HSE06 on r²SCAN+rVV10 geometries gives Mg/V co-doped zinc-blende AlN (33.3% Mg and 16.7% V, as fractions of cation sites) (stress-free, one quasi-random Al24Mg16V8N48 cell) (remark: not checked against measurements) an energy relative to the wurtzite phase of 45.4 meV per formula unit.
HSE06 on r²SCAN+rVV10 geometries predicts that zinc blende AlN with Zn on 25% of the cation sites and V on 12.5% of the cation sites (stress-free, one quasi-random Al30Zn12V6N48 cell) (remark: not checked against measurements) has an energy relative to the wurtzite phase of 39.1 meV per formula unit.
LDA predicts that cubic rocksalt (B1) AlN with 33.3% erbium substitution on the cation sublattice (stress-free, one quasi-random Al32Er16N48 cell) (remark: the same calculation in r2SCAN+rVV10 missed its lab check) has an energy relative to the wurtzite phase of 208.0 meV per formula unit.
PBEsol gives B3 (zinc blende) Al0.67Sc0.33N substitutionally doped with 8.33 cation% Be and 8.33 anion% O (stress-free, one quasi-random Al28Sc16Be4N44O4 cell) (remark: not checked against measurements) an energy relative to the wurtzite phase of 103.3 meV per formula unit.
LDA gives planar-constrained hexagonal h-GaN with 20.8% of the cations replaced by Sc (stress-free, one quasi-random Ga38Sc10N48 cell) (remark: not checked against measurements) an energy relative to the wurtzite phase of 289.1 meV per formula unit.
LDA predicts that cubic (B1) Al0.67Sc0.33N with 18.8% Zn on the cation sublattice and 6.25% compensating vacancies on the N sublattice (stress-free, one quasi-random Al23Sc16Zn9N45 cell) (remark: the same calculation in r2SCAN+rVV10 missed its lab check) has an energy relative to the wurtzite phase of -20.1 meV per formula unit.
r²SCAN+rVV10 predicts that Mg/Mo co-doped zinc-blende AlN (12.5% Mg and 4.17% Mo, as fractions of cation sites) (stress-free, one quasi-random Al40Mg6Mo2N48 cell) (remark: not checked against measurements) has an energy relative to the wurtzite phase of 53.5 meV per formula unit.
HSE06 on r²SCAN+rVV10 geometries predicts that cubic rocksalt (B1) AlN with 41.7% scandium substitution on the cation sublattice (stress-free, one quasi-random Al28Sc20N48 cell) (remark: the same calculation in r2SCAN+rVV10 missed its lab check) has an energy relative to the wurtzite phase of -10.0 meV per formula unit.
PBEsol gives planar-constrained hexagonal h-ZnO with 8.33% of the cations replaced by Cd (stress-free, one quasi-random Zn44Cd4O48 cell) (remark: not checked against measurements) an energy relative to the wurtzite phase of 117.4 meV per formula unit.
r²SCAN+rVV10 gives zinc blende GaN with Zn on 8.33% of the cation sites and Nb on 4.17% of the cation sites (stress-free, one quasi-random Ga42Zn4Nb2N48 cell) (remark: not checked against measurements) an energy relative to the wurtzite phase of 48.9 meV per formula unit.
r²SCAN+rVV10 predicts that Ca/V co-doped zinc-blende AlN (8.33% Ca and 4.17% V, as fractions of cation sites) (stress-free, one quasi-random Al42Ca4V2N48 cell) (remark: not checked against measurements) has an energy relative to the wurtzite phase of 104.5 meV per formula unit.
r²SCAN+rVV10 gives NaCl-type AlN with 16.7% Ca and 8.33% Ta substitution on the cation sublattice (stress-free, one quasi-random Al36Ca8Ta4N48 cell) (remark: this method missed its lab check) an energy relative to the wurtzite phase of 259.4 meV per formula unit.
LDA predicts that cubic rocksalt (B1) GaN with 50% erbium substitution on the cation sublattice (stress-free, one quasi-random Ga24Er24N48 cell) (remark: the same calculation in r2SCAN+rVV10 missed its lab check) has an energy relative to the wurtzite phase of 211.7 meV per formula unit.
HSE06 on r²SCAN+rVV10 geometries gives rock salt AlN with Ca on 25% of the cation sites and Ti on 25% of the cation sites (stress-free, one quasi-random Al24Ca12Ti12N48 cell) (remark: the same calculation in r2SCAN+rVV10 missed its lab check) an energy relative to the wurtzite phase of 191.1 meV per formula unit.
LDA gives planar-constrained hexagonal h-GaN with 25% of the cations replaced by Yb (stress-free, one quasi-random Ga36Yb12N48 cell) (remark: not checked against measurements) an energy relative to the wurtzite phase of 285.2 meV per formula unit.
r²SCAN+rVV10 predicts that rock salt Al0.67Sc0.33N with Y on 16.7% of the cation sites (stress-free, one quasi-random Al24Sc16Y8N48 cell) (remark: this method missed its lab check) has an energy relative to the wurtzite phase of 95.3 meV per formula unit.
r²SCAN+rVV10 predicts that cubic rocksalt (B1) GaN with 25% indium substitution on the cation sublattice (stress-free, one quasi-random Ga36In12N48 cell) (remark: this method missed its lab check) has an energy relative to the wurtzite phase of 776.5 meV per formula unit.
HSE06 on r²SCAN+rVV10 geometries predicts that zincblende Al0.67Sc0.33N with 6.25% Ge and 2.08% charge-compensating vacancies on the cation sublattice (stress-free, one quasi-random Al28Sc16Ge3N48 cell) (remark: not checked against measurements) has an energy relative to the wurtzite phase of 104.7 meV per formula unit.
r²SCAN+rVV10 gives AlN:Zn,Si (16.7 and 16.7 cat%, respectively), layered hexagonal structure with the layers fixed flat (stress-free, one quasi-random Al32Zn8Si8N48 cell) (remark: not checked against measurements) an energy relative to the wurtzite phase of 332.3 meV per formula unit.
r2SCAN predicts that zincblende Ga0.75Sc0.25N with 12.5% Lu cation substitution (stress-free, one quasi-random Ga30Sc12Lu6N48 cell) (remark: not checked against measurements) has an energy relative to the wurtzite phase of 72.6 meV per formula unit.
LDA predicts that zincblende Al0.67Sc0.33N with 16.7% Ga cation substitution (stress-free, one quasi-random Al24Sc16Ga8N48 cell) (remark: not checked against measurements) has an energy relative to the wurtzite phase of 90.3 meV per formula unit.
r²SCAN+rVV10 predicts that cubic rocksalt (B1) AlN with 4.17% yttrium substitution on the cation sublattice (stress-free, one quasi-random Al46Y2N48 cell) (remark: this method missed its lab check) has an energy relative to the wurtzite phase of 331.1 meV per formula unit.
PBEsol gives planar-constrained hexagonal h-Ga0.75Sc0.25N with 16.7% of the cations replaced by La (stress-free, one quasi-random Ga28Sc12La8N48 cell) (remark: not checked against measurements) an energy relative to the wurtzite phase of 189.5 meV per formula unit.
LDA predicts that planar-constrained hexagonal h-ZnO with 33.3% of the cations replaced by Sr (stress-free, one quasi-random Zn32Sr16O48 cell) (remark: not checked against measurements) has an energy relative to the wurtzite phase of 125.0 meV per formula unit.